Task: estimate the DFT-PBEsol result for diffusion of the Si vacancy along the coincidence interface of C54 TiSi2(001) with bcc Ta(110) (matched at 6:15 surface cells, rotated by 10.7°, Ta strained by 1.6% and 0.2%, with a the shortest axis and c the longest) (remark: the same calculation in r2SCAN missed its lab check; an idealized interface).
Answer: [110] migration barrier 1.92 eV, in-plane migration barrier perpendicular to [110] 1.92 eV, minimum migration barrier over directions, relative to the bulk value 1.44 eV and migration barrier in the easiest direction minus the bulk's, plus the segregation energy -0.63 eV

Q: What does RPBE give for diffusion of interstitial N in rhodium (Rh) (path: the lowest for long-range travel)?
A: The migration energy is 1.15 eV.

Q: What does DFT-HSE06 give for diffusion of interstitial Be in monoclinic IGZO (InGaZnO$_4$) [P2/m] (with its cations ordered, path: the lowest for long-range travel along one line, charge +2) (remark: not checked against measurements)?
A: The migration energy is 1.14 eV.

Task: estimate the DFT-r2SCAN result for the Ru–vacancy pair moving on the Cu sublattice in copper (Cu) (path: the lowest for long-range travel).
Answer: migration energy 1.22 eV